First-principles data

crystal; space group; case; theory; result
Ca8La8Co7RhNb8O48; P1; -; r2SCAN+U; E_form -3.0 eV atom⁻¹
Mg2Ni4C; I4_1/amd; -; DFT-r2SCAN; cell volume per atom 12 Å³ per atom
t-zirconium dioxide; -; Al_i; r2SCAN, against HSE06's band edges; deepest defect level measured from the nearest band edge 0.85 eV
Ti15Sn8SiO48; C2; -; r2SCANh; calculated bandgap energy 3.3 eV